Computed values

With HSE06-D3(BJ)//r2SCAN+rVV10 with a CCSD(T) cluster correction, we obtain for the reaction O-SiH(OH)2* + H2O → O-Si(OH)3* + H2 (co-reactant's ligand exchange; following O-H* + SiH(NMe2)3 → O-SiH(NMe2)2* + HNMe2 and then O-SiH(NMe2)2* + H2O → O-SiH(NMe2)(OH)* + HNMe2 and then O-SiH(NMe2)(OH)* + H2O → O-SiH(OH)2* + HNMe2; the grafted Si is bonded to one O of the surface) on SiO<sub>2</sub>(101) (α-cristobalite, 4.9 single silanols/nm²) (cell area 1.63 nm²) (remark: r2SCAN+rVV10 missed its lab check on barriers; a higher saddle may lie on the way) an E(TS) − E(adsorbed reactants) of 2.12 eV, a relative energy of the TS (separated reactants = 0) of 1.39 eV and a ΔE‡_rev (adsorbed products → TS) of 2.36 eV. Calculations on the reaction NH3* → NH2* + H* on Ir(111) precovered with 1.2 (Cp) per nm² (1.61 nm² cell) with optB88-vdW//rev-vdW-DF2 (remark: the same calculation in rev-vdW-DF2 missed its lab check on clean surfaces' barriers; any barrier to entering the layer is left out) yield an E<sub>TS</sub> − E(gas-phase reactant) of 0.23 eV. With PBEsol on HSE06 geometries, we obtain for an O vacancy (charge +1; spin moment 1 μB; 1.5 Å into the amorphous HfO2 from the SiO2/HfO2 interface nearest the channel's upper face; nearest its centre are Hf at 2.0 Å, Hf at 2.1 Å and Hf at 2.1 Å) in a stack of HfO<sub>2</sub>/SiO<sub>2</sub> on a (110)-oriented silicon substrate (remark: atoms' shifts narrowly missed their lab check; one small model of the interface) an initial-state contribution to the defect-induced O 1s binding-energy shift of an atom 3.6 Å from the defect's center of 0.14 eV, an initial-state contribution to the defect-induced Si 2p binding-energy shift of an atom 3.8 Å from the defect's center of 0.47 eV, an initial-state contribution to the defect-induced Hf 4f binding-energy shift of an atom 3.8 Å from the defect's center of 0.18 eV and an initial-state contribution to the defect-induced O 1s binding-energy shift of an atom 3.9 Å from the defect's center of 0.27 eV. Calculations on a surface Si atom (bonded to O and 2 Si, and to C of the adsorbate; 1.4 Å below the adsorbate-free surface's top heavy atom) beside reacted NiCp2 (inserted into a surface Si-Si bond) on (OH + H)/Si(100)-(2×1) (one pair per dimer, all OH on one side of the row) (adsorbed at an areal density of 0.85/nm²) with r2SCAN on r2SCAN+rVV10 geometries (remark: the surface is metastable, as it has a lower form; other products may be lower) yield an atoms-in-molecules (AIM) charge on Si in the ground state of 1.52 e and a Bader atomic charge q(Si) in the core-hole final state, hole charge counted of 0.35 e. With r2SCAN meta-GGA, we obtain for an In atom (neighbours O at 2.06, 2.09, 2.20 and 2.28 Å; H at 1.78 Å; nearest metal Ga at 3.04 Å; 1.78 Å from the defect) at an O vacancy with one H 3.9 Å away (charge -1; as H on metal; the missing O was bonded to 1 In and 2 Ga; the metals nearest to the vacant site are In at 1.4 Å, Ga at 1.7 Å, Zn at 2.2 Å, Ga at 2.8 Å and Zn at 3.6 Å) in a-In–Ga–Zn–O with cation ratio In:Ga:Zn = 1:2:1 (remark: not checked against measurements; a learned potential made the glass; metals trap two of the electrons, and in HSE06 such forms are almost never as stable as charge +1; without the cell's charged background, about 0.2 eV higher per unit of positive charge; with the core hole its sign may differ) an initial-state In 1s binding energy relative to the average for indium in the defect-free film of 0.19 eV and a ΔE<sub>B</sub>(In 1s, initial state) with respect to the same site in the defect-free cell of 0.19 eV. Calculations on the reaction H2 → H* + H* (dissociative adsorption) on adsorbate-free Ge(100) reconstructed p(2×2) with buckled dimers (1.28 nm² supercell) with transition-state theory on RPBE//r2SCAN+rVV10 (remark: r2SCAN+rVV10 missed its lab check on barriers) yield a log10 of the gas-surface reaction rate in s⁻¹ per free site at a reactant gas pressure of 1 Torr and 100 °C of -7.1, a log10 of the gas-surface reaction rate in s⁻¹ per free site at a reactant gas pressure of 1 Torr and 200 °C of -4.9, a log10 of the gas-surface reaction rate in s⁻¹ per free site at a reactant gas pressure of 1 Torr and 300 °C of -3.4 and a log10 of the gas-surface reaction rate in s⁻¹ per free site at a reactant gas pressure of 1 Torr and 400 °C of -2.4. Calculations on the reaction SiH3CH3* → CH3* + SiH3* on Si-terminated tetragonal MoSi2(112) precovered with 6.5 CH3 per nm² (supercell area of 1.24 nm²) with harmonic transition-state theory on RPBE//rev-vdW-DF2 (remark: the layer has a lower arrangement that the search missed; the barrier may be far too high, as the path may not begin at the reactant's lowest pose; the surface itself rearranges; counts from the reactant's rearranged layer; the top may be too high, as its layer is in a higher form than the reactant's; may include a further rebuilding of the surface) yield a base-10 logarithm of the reaction probability per incident gas molecule at 300 °C, if not blocked by the layer of -40.4. Calculations on Co on Ge's site in zinc-blende GeSi (F-43m) (ordered model, neutral, 1 unpaired electron) with r2SCAN + T-matrix (remark: not checked against measurements; leaves out scattering by the defect's spin or reorientation; rough, as its electronic state depends on the k-points; the real, disordered material conducts heat much less well) yield a lowest resonance frequency in phonon scattering from the phase shifts, including broad resonances of 1.8 THz.